β-PbF2(111), top Pb atom (originally bonded to 7 F) carrying 2 C2H5 (the surface has 2 F fewer), 1.35 nm² cell by r2SCAN+rVV10 (remark: a state may be metastable; includes a rearrangement of the surface) => net Bader charge on the Pb atom 0.91 e, Σq_Bader over the ligands -0.77 e, displacement of the Pb atom toward the vacuum 0.10 Å, shortest Pb–surface bond length 2.46 Å, number of surface atoms still bonded to the Pb atom 2